With r2SCAN+rVV10, we obtain for h-BN (space group P63/mmc) (-2.4% biaxial strain in the (0001) plane) a calculated E_gap of 4.31 eV. Experiment gives unstrained BN (hexagonal, P63/mmc) a band gap of 5.97 eV (single crystal). With PBEsol, we obtain for TiSiO4 (space group F-43m) a conduction-band effective mass of 3.62 m0. With r2SCAN+rVV10, we obtain for AlTiBi2O6 (space group Amm2) a density of states within about 0.2 eV of the Fermi energy of 0.252 states/eV per atom, a spin polarization near EF of 50.68 % and a largest atomic spin magnetic moment of 0.532 Bohr magnetons. With PBEsol, we obtain for ZrLi2F6 (space group P-31m) a lowest optical phonon frequency at Γ (imaginary shown as negative) of 161.8 cm^-1, an average electronic part of the relative permittivity of 2.366, a static refractive index n(0) averaged over directions of 1.538 and an optical birefringence (extraordinary minus ordinary) of 0.011.